{"compound": "bare (10-10) β-Si3N4", "system": "surface Si atom (bonded to 3 N, and to Cl of the adsorbate; 0.5 Å above the adsorbate-free surface's top heavy atom; one of 2 alike) beside reacted AlCl3 (split into AlCl (on N) and 2 × Cl (on Si)), surface coverage 0.76 nm⁻²", "method": "HSE06 ΔSCF on r2SCAN+rVV10 geometries", "remark": "its lab check passed, but had no case like this; other products may be lower", "Si 2p3/2 binding energy (referenced to the vacuum level of the adsorbate-free surface, calibrated to one measured line) [eV]": 108.28, "XPS chemical shift of Si 2p3/2 from the substrate component [eV]": 0.84}
{"compound": "Si(111) slab with every first-layer Si singly terminated by F", "system": "surface Si atom (bonded to 3 Si, and to Cl of the adsorbate; 1.6 Å below the adsorbate-free surface's top heavy atom) beside reacted ZrCl4 (split into Cl3FZr (with F from the slab, on F) and Cl (on Si)), surface coverage 0.87 nm⁻²", "method": "r2SCAN ΔSCF on r2SCAN+rVV10 geometries", "remark": "its lab check passed, but had no case like this; an idealized termination; other products may be lower", "Si 2p3/2 binding energy (referenced to the vacuum level of the adsorbate-free surface, calibrated to one measured line) [eV]": 106.75, "XPS chemical shift of Si 2p3/2 from the substrate component [eV]": 0.77, "initial-state part of BE(Si 2p3/2) − BE(substrate Si 2p3/2) [eV]": 0.53, "final-state contribution to the Si 2p3/2 core-level shift relative to the substrate peak [eV]": 0.24}